Within DFT (r2SCAN), monoclinic BaPd₂Bi₂ (100) in P2₁/m is found to have an adsorption energy of whole H2S in r2SCAN of -0.71 eV.

Within DFT (r2SCAN), orthorhombic Ba₃Pd₂Zn (101) in Pnma is found to have an adsorption energy of whole H2S in r2SCAN of -0.42 eV.